We ran r²SCAN on GaAl3P4 [P-43m] and found that its elastic constant (C11) is 138 GPa, its elastic constant (C12) is 65.4 GPa and its elastic constant (C44) is 68.0 GPa.